DFT results

[r2SCAN] cobalt disilicide (Fm-3m), isolated 0.71 nm thick (100) slab, 5 atomic layers, both faces Si-terminated, with 7.1 O atoms/nm² adsorbed in an ordered layer on the top face, 300 K, current along [001] (remark: not checked against measurements): ballistic conductance per width (Fermi level shifted by -0.2 eV) = 6.31 G₀/nm, ballistic conductance per width (Fermi level shifted by -0.1 eV) = 6.10 G₀/nm, ballistic conductance per width (Fermi level shifted by +0.1 eV) = 5.68 G₀/nm, ballistic conductance per width (Fermi level shifted by +0.2 eV) = 5.71 G₀/nm
[PBEsol + non-self-consistent spin-orbit coupling on rescaled r2SCAN geometries] WSi2 (I4/mmm), free-standing 1.17 nm thick (001) film, 9 atomic layers, both faces Si-terminated and cut 1.29 Å above the next W layer, 300 K, current along [010] (remark: not checked against measurements): ballistic conductance per width (Fermi level shifted by -0.2 eV) = 6.79 G₀/nm, ballistic conductance per width (Fermi level shifted by -0.1 eV) = 5.31 G₀/nm, ballistic conductance per width (Fermi level shifted by +0.1 eV) = 7.52 G₀/nm, ballistic conductance per width (Fermi level shifted by +0.2 eV) = 7.47 G₀/nm
[r2SCAN] tantalum nitride (P-6m2), isolated 1.27 nm thick (10-10) slab, 10 atomic layers, unlike faces with the top one Ta-terminated, 300 K, current along [0001] (remark: not checked against measurements; a slightly lower magnetic state may exist): ballistic conductance per width (Fermi level shifted by -0.2 eV) = 8.44 G₀/nm, ballistic conductance per width (Fermi level shifted by -0.1 eV) = 7.11 G₀/nm, ballistic conductance per width (Fermi level shifted by +0.1 eV) = 4.71 G₀/nm, ballistic conductance per width (Fermi level shifted by +0.2 eV) = 4.15 G₀/nm
[PBEsol on rescaled r2SCAN geometries] titanium disilicide (Cmcm), isolated 0.53 nm thick (001) slab, 3 atomic layers, 300 K, current along [1-10] (remark: not checked against measurements): ballistic conductance per width = 4.60 G₀/nm, ballistic conductance per cross-sectional area = 0.670 ×10¹⁵ S/m², ratio to the bulk's ballistic conductance per area = 2.66, ratio to the bulk's conductivity (at the same constant relaxation time) = 4.25
[r2SCAN] NbAs (I41md), free-standing 0.59 nm thick (001) film, 4 atomic layers, unlike faces with the top one Nb-terminated, with 8.3 Cl atoms/nm² adsorbed in an ordered layer on the top face, 300 K, current along the less conductive in-plane <100> axis (remark: not checked against measurements): ballistic conductance per width = 2.17 G₀/nm, ballistic conductance per cross-sectional area = 0.285 ×10¹⁵ S/m², ratio to the bulk's ballistic conductance per area = 5.65, ratio to the bulk's conductivity (at the same constant relaxation time) = 2.59
[PBEsol on rescaled r2SCAN geometries] IrSi (Pnma), free-standing 0.55 nm thick (100) film, 6 atomic layers, both faces Si-terminated and cut 1.00 Å above the next Ir layer, 300 K, current along [010] (remark: not checked against measurements): ballistic conductance per width (Fermi level shifted by -0.2 eV) = 5.60 G₀/nm, ballistic conductance per width (Fermi level shifted by -0.1 eV) = 5.22 G₀/nm, ballistic conductance per width (Fermi level shifted by +0.1 eV) = 2.38 G₀/nm, ballistic conductance per width (Fermi level shifted by +0.2 eV) = 3.45 G₀/nm
[r2SCAN] iridium (Fm-3m), isolated 0.89 nm thick (111) slab, 4 atomic layers, 300 K, current along [1-21] (remark: not checked against measurements): ballistic conductance per width = 18.7 G₀/nm, ballistic conductance per cross-sectional area = 1.63 ×10¹⁵ S/m², ratio to the bulk's ballistic conductance per area = 0.821, ratio to the bulk's conductivity (at the same constant relaxation time) = 0.660
[r2SCAN] ruthenium aluminide (Pm-3m), isolated 2.95 nm thick (110) slab, 14 atomic layers, with 7.9 N atoms/nm² adsorbed in an ordered layer on the top face, 300 K, current along [1-10] (remark: not checked against measurements; magnetic here, unlike the bulk, perhaps spuriously; functionals differ widely on its moments): ballistic conductance per width (Fermi level shifted by -0.2 eV) = 33.4 G₀/nm, ballistic conductance per width (Fermi level shifted by -0.1 eV) = 31.7 G₀/nm, ballistic conductance per width (Fermi level shifted by +0.1 eV) = 27.6 G₀/nm, ballistic conductance per width (Fermi level shifted by +0.2 eV) = 24.1 G₀/nm
[PBEsol on rescaled r2SCAN geometries] RhAl (Pm-3m), free-standing 1.05 nm thick (110) film, 5 atomic layers, with 8 Cl atoms/nm² adsorbed in an ordered layer on the top face, 300 K, current along [001] (remark: not checked against measurements; the adsorbed atoms are so close that they probably repel and overlap): ballistic conductance per width (Fermi level shifted by -0.2 eV) = 9.23 G₀/nm, ballistic conductance per width (Fermi level shifted by -0.1 eV) = 8.46 G₀/nm, ballistic conductance per width (Fermi level shifted by +0.1 eV) = 7.72 G₀/nm, ballistic conductance per width (Fermi level shifted by +0.2 eV) = 7.09 G₀/nm
[r2SCAN on rescaled PBEsol geometries] cobalt (Fm-3m), isolated 0.73 nm thick (110) slab, 6 atomic layers, 300 K, current along [001] (remark: not checked against measurements): ballistic conductance per width (Fermi level shifted by -0.2 eV) = 10.3 G₀/nm, ballistic conductance per width (Fermi level shifted by -0.1 eV) = 10.2 G₀/nm, ballistic conductance per width (Fermi level shifted by +0.1 eV) = 12.0 G₀/nm, ballistic conductance per width (Fermi level shifted by +0.2 eV) = 12.4 G₀/nm
[PBEsol] platinum (Fm-3m), isolated 0.42 nm thick (110) slab, 3 atomic layers, 300 K, current along [001] (remark: not checked against measurements): ballistic conductance per width (Fermi level shifted by -0.2 eV) = 8.09 G₀/nm, ballistic conductance per width (Fermi level shifted by -0.1 eV) = 8.78 G₀/nm, ballistic conductance per width (Fermi level shifted by +0.1 eV) = 8.28 G₀/nm, ballistic conductance per width (Fermi level shifted by +0.2 eV) = 7.54 G₀/nm
[r2SCAN] rhodium metal (Fm-3m), isolated 1.32 nm thick (111) slab, 6 atomic layers, 300 K, current along [10-1] (remark: not checked against measurements; magnetic here, unlike the bulk, perhaps spuriously; functionals differ widely on its moments): ballistic conductance per width = 31.3 G₀/nm, ballistic conductance per cross-sectional area = 1.84 ×10¹⁵ S/m², ratio to the bulk's ballistic conductance per area = 0.794, ratio to the bulk's conductivity (at the same constant relaxation time) = 0.650, share of the ballistic conductance in the majority spin channel = 47 %
[PBEsol on rescaled r2SCAN geometries] cobalt monosilicide (P2_13), isolated 0.66 nm thick (100) slab, 12 atomic layers, both faces Co/Si-terminated and cut 1.32 Å above the next Co/Si layer, 300 K, current along the more conductive in-plane <100> axis (remark: not checked against measurements; functionals differ widely on its moments): ballistic conductance per width (Fermi level shifted by -0.2 eV) = 3.50 G₀/nm, ballistic conductance per width (Fermi level shifted by -0.1 eV) = 3.88 G₀/nm, ballistic conductance per width (Fermi level shifted by +0.1 eV) = 4.88 G₀/nm, ballistic conductance per width (Fermi level shifted by +0.2 eV) = 5.82 G₀/nm
[RPBE on rescaled r2SCAN geometries] nickel monosilicide (Pnma), isolated 0.67 nm thick (010) slab, 4 atomic layers, with 3.5 O atoms/nm² adsorbed in an ordered layer on the top face, 300 K, current along [001] (remark: not checked against measurements): ballistic conductance per width = 2.83 G₀/nm, ballistic conductance per cross-sectional area = 0.323 ×10¹⁵ S/m², ratio to the bulk's ballistic conductance per area = 0.660, ratio to the bulk's conductivity (at the same constant relaxation time) = 0.282, ratio to the clean film's ballistic conductance (along the same crystal direction) = 0.709
[PBEsol + non-self-consistent spin-orbit coupling on rescaled r2SCAN geometries] tungsten (Im-3m), isolated 2.92 nm thick (110) slab, 13 atomic layers, 300 K, current along [001] (remark: not checked against measurements): ballistic conductance per width (Fermi level shifted by -0.2 eV) = 34.7 G₀/nm, ballistic conductance per width (Fermi level shifted by -0.1 eV) = 34.9 G₀/nm, ballistic conductance per width (Fermi level shifted by +0.1 eV) = 38.1 G₀/nm, ballistic conductance per width (Fermi level shifted by +0.2 eV) = 40.6 G₀/nm
[r2SCAN] molybdenum (Im-3m), isolated 0.67 nm thick (110) slab, 3 atomic layers, with 7.1 H atoms/nm² adsorbed in an ordered layer on the top face, 300 K, current along [001] (remark: not checked against measurements): ballistic conductance per width = 10.9 G₀/nm, ballistic conductance per cross-sectional area = 1.26 ×10¹⁵ S/m², ratio to the bulk's ballistic conductance per area = 1.02, ratio to the bulk's conductivity (at the same constant relaxation time) = 0.676, ratio to the clean film's ballistic conductance (along the same crystal direction) = 0.847
[r2SCAN] gold (Fm-3m), isolated 1.17 nm thick (110) slab, 8 atomic layers, 300 K, current along [1-10] (remark: not checked against measurements): ballistic conductance per width = 13.9 G₀/nm, ballistic conductance per cross-sectional area = 0.924 ×10¹⁵ S/m², ratio to the bulk's ballistic conductance per area = 1.02, ratio to the bulk's conductivity (at the same constant relaxation time) = 0.947
[PBEsol on rescaled r2SCAN geometries] nickel monoaluminide (Pm-3m), isolated 0.61 nm thick (110) slab, 3 atomic layers, 300 K, current along [1-10] (remark: not checked against measurements): ballistic conductance per width = 6.92 G₀/nm, ballistic conductance per cross-sectional area = 0.882 ×10¹⁵ S/m², ratio to the bulk's ballistic conductance per area = 0.856, ratio to the bulk's conductivity (at the same constant relaxation time) = 0.812
[RPBE on rescaled r2SCAN geometries] scandium trialuminide (Pm-3m), isolated 0.24 nm thick (111) slab, 1 atomic layer, 300 K, current along [1-21] (remark: not checked against measurements): ballistic conductance per width (Fermi level shifted by -0.2 eV) = 3.69 G₀/nm, ballistic conductance per width (Fermi level shifted by -0.1 eV) = 3.09 G₀/nm, ballistic conductance per width (Fermi level shifted by +0.1 eV) = 1.59 G₀/nm, ballistic conductance per width (Fermi level shifted by +0.2 eV) = 1.57 G₀/nm
[r2SCAN] Cu (Fm-3m), free-standing 5.06 nm thick (110) film, 40 atomic layers, 300 K, current along [001] (remark: not checked against measurements): ballistic conductance per width (Fermi level shifted by -0.2 eV) = 62.7 G₀/nm, ballistic conductance per width (Fermi level shifted by -0.1 eV) = 63.8 G₀/nm, ballistic conductance per width (Fermi level shifted by +0.1 eV) = 64.0 G₀/nm, ballistic conductance per width (Fermi level shifted by +0.2 eV) = 64.3 G₀/nm
[PBEsol on rescaled r2SCAN geometries] ruthenium (P6_3/mmc), isolated 0.7 nm thick (10-10) slab, 6 atomic layers, both faces Ru-terminated and cut 0.78 Å above the next layer, with 8.7 O atoms/nm² adsorbed in an ordered layer on the top face, 300 K, current along [1-210] (remark: not checked against measurements; functionals differ widely on its moments): ballistic conductance per width (Fermi level shifted by -0.2 eV) = 11.1 G₀/nm, ballistic conductance per width (Fermi level shifted by -0.1 eV) = 12.1 G₀/nm, ballistic conductance per width (Fermi level shifted by +0.1 eV) = 13.2 G₀/nm, ballistic conductance per width (Fermi level shifted by +0.2 eV) = 12.2 G₀/nm
[r2SCAN] AlIr (Pm-3m), isolated 0.75 nm thick (100) slab, 5 atomic layers, both faces Al-terminated, 300 K, current along [011] (remark: not checked against measurements; magnetic here, unlike the bulk, perhaps spuriously): ballistic conductance per width (Fermi level shifted by -0.2 eV) = 4.48 G₀/nm, ballistic conductance per width (Fermi level shifted by -0.1 eV) = 4.19 G₀/nm, ballistic conductance per width (Fermi level shifted by +0.1 eV) = 4.06 G₀/nm, ballistic conductance per width (Fermi level shifted by +0.2 eV) = 4.40 G₀/nm
[r2SCAN] ruthenium monosilicide (Pm-3m), isolated 0.73 nm thick (100) slab, 5 atomic layers, both faces Si-terminated, 300 K, current along [011] (remark: not checked against measurements; magnetic here, unlike the bulk, perhaps spuriously): ballistic conductance per width = 5.79 G₀/nm, ballistic conductance per cross-sectional area = 0.616 ×10¹⁵ S/m², ratio to the bulk's ballistic conductance per area = 1.43, ratio to the bulk's conductivity (at the same constant relaxation time) = 0.637, share of the ballistic conductance in the majority spin channel = 44 %
[RPBE on rescaled r2SCAN geometries] AlCu3 (Pmmn), isolated 0.21 nm thick (100) slab, with the a axis shorter than b, 1 atomic layer, 300 K, current along [001] (remark: not checked against measurements): ballistic conductance per width (Fermi level shifted by -0.2 eV) = 3.60 G₀/nm, ballistic conductance per width (Fermi level shifted by -0.1 eV) = 3.82 G₀/nm, ballistic conductance per width (Fermi level shifted by +0.1 eV) = 4.06 G₀/nm, ballistic conductance per width (Fermi level shifted by +0.2 eV) = 4.20 G₀/nm